[r2SCAN] layered perovskite distrontium ruthenate: enthalpy of formation = -2.37 eV/atom
[SCAN+rVV10] ordered Mg0.25Cd0.25Hg0.5Se in P3m1, trigonal, P3m1 configuration, 30% heteroatomic pairs (remark: doubtful: it includes the strain energy of another functional's geometry): enthalpy of formation = -0.60 eV/atom